Computed values

PBEsol+SOC gives hexagonal ditungsten nitride (W2N) (P63/mmc) a superconducting temperature at other mu star (0.10) of 2.4 K and a superconducting temperature at other mu star (0.16) of 0.67 K.

r2SCAN and r2SCAN+rVV10 predicts that orthorhombic AlLa3Te6 (Cmc21) has a highest polar longitudinal frequency of 326 cm-1.

r2SCAN+U predicts that trigonal CoF6SnZn (P312) (remark: has imaginary modes; without LO-TO splitting) has a highest zone-center phonon frequency of 438 cm⁻¹.

DFT (r2SCAN) predicts that BaZrN2 (P4/nmm) has a vibrational free energy (50 K) of 53 meV/atom, a vibrational free energy (100 K) of 50 meV/atom, a vibrational free energy (200 K) of 36 meV/atom, a vibrational free energy (298 K) of 14 meV/atom, a vibrational free energy (600 K) of -94 meV/atom and a vibrational free energy (1000 K) of -293 meV/atom.

DFT (r2SCAN) predicts that KZn4SbO7 (P63mc) has a rms displacement along one axis at 0 K (K) of 0.063 Å, a rms displacement along one axis at 0 K (Zn) of 0.042 Å, a rms displacement along one axis at 0 K (Sb) of 0.029 Å and a rms displacement along one axis at 0 K (O) of 0.058 Å.

r2SCAN+SOC predicts that monoclinic AlCu2InS2Se2 (C2) (remark: The undoped crystal's own electrons and holes change the coefficient by 10 μV/K or more up to 10¹⁸ per cm³ at 900 K, and the second set's often at heavier doping and lower temperature too. Those values hang on the gap, and on giving electrons and holes the same relaxation time. r2SCAN usually makes a gap too narrow. HSE06 gives these bands a gap of 1.71 eV) has a undoped conductivity over relaxation time (600 K) of 0.00095 ×10¹⁸ per Ω m s and a undoped conductivity over relaxation time (900 K) of 0.036 ×10¹⁸ per Ω m s.

DFT (r2SCAN) gives triclinic dicalcium phosphate (P1) (remark: without LO-TO splitting) a highest zone-center phonon frequency of 2899 cm⁻¹.

r2SCAN+SOC gives holes in triclinic sodium orthotitanate (Na4TiO4) (P-1) (remark: The holes are so heavy that they may hop rather than move in bands, which the calculation assumes) a Seebeck coefficient at 600 K (doping 1e+18 per cm³) of 887 μV/K, a Seebeck coefficient at 600 K (doping 1e+19 per cm³) of 688 μV/K, a Seebeck coefficient at 600 K (doping 1e+20 per cm³) of 490 μV/K and a Seebeck coefficient at 600 K (doping 1e+21 per cm³) of 293 μV/K.